Calculated properties

Task: estimate the BLYP result for WCu<sub>2</sub>MgN<sub>4</sub> [I-42m] (+1.5% uniaxial strain along [100]).
Answer: calculated bandgap energy 0.00 eV

Task: estimate the SG4 result for Ga<sub>3</sub>AlZn<sub>4</sub>Ca<sub>2</sub> [C222].
Answer: calculated bandgap energy 0.00 eV

Task: estimate the rev-vdW-DF2 result for CO2 [Pnma] (at 2 GPa) (remark: doubtful: the pseudopotential, basis or grid may have caused an error).
Answer: calculated bandgap energy 7.02 eV

Q: What does SOGGA give for Ti3Re8Al [P3m1] (+1.5% biaxial strain in the (0001) plane)?
A: The calculated bandgap energy is 0.00 eV.